Calculated properties

According to optB86b-vdW, thallium fluoride-I (P4/nmm, tetragonal) has a calculated difference between the minimum direct gap and the fundamental band gap of the freestanding monolayer of 0.00 eV, a single-layer E_vac − E_VBM (E_vac − EF for a metal) of 5.91 eV, a vacuum potential step across an isolated monolayer of 0.00 eV, a calculated Eg(monolayer) − Eg(bulk) of 0.74 eV and a total magnetic moment per area of an isolated single layer of 0 μB per nm².
At the rev-vdW-DF2 level, MgNH (magnesium imide) (P4/nmm, tetragonal) shows a calculated difference between the minimum direct gap and the fundamental band gap of the freestanding monolayer of 0.00 eV, a single-layer E_vac − E_VBM (E_vac − EF for a metal) of 4.63 eV, a vacuum potential step across an isolated monolayer of 0.00 eV, a calculated Eg(monolayer) − Eg(bulk) of 0.49 eV and a total magnetic moment per area of an isolated single layer of 0 μB per nm².
At the vdW-DF-cx level, ClOTm (R-3m, rhombohedral) (remark: 4f levels left out) shows a calculated difference between the minimum direct gap and the fundamental band gap of the freestanding monolayer of 0.41 eV, a single-layer E_vac − E_VBM (E_vac − EF for a metal) of 8.01 eV, a vacuum potential step across an isolated monolayer of 0.00 eV, a calculated Eg(monolayer) − Eg(bulk) of 0.08 eV and an energy per unit area required to peel a layer from the bulk of 14.6 meV Å⁻².
According to rev-vdW-DF2, PbTeO3 (lead tellurite) (P21/c, monoclinic) has a calculated difference between the minimum direct gap and the fundamental band gap of the freestanding monolayer of 0.13 eV, a single-layer E_vac − E_VBM (E_vac − EF for a metal) of 5.22 eV, a vacuum potential step across an isolated monolayer of 0.00 eV, a calculated Eg(monolayer) − Eg(bulk) of 0.49 eV and a total magnetic moment per area of an isolated single layer of 0 μB per nm².